Computed values

crystal, symmetry, case, method, remark, M_tot per cell [Bohr magnetons], maximum spin magnetic moment on a single atom [Bohr magnetons]
Ga2Al5Sb7 (gallium aluminum antimonide), #160, "Pb_Al center (site 3 of 5), 20% Pb doping", DFT-LDA, doubtful, 0.105, 0.035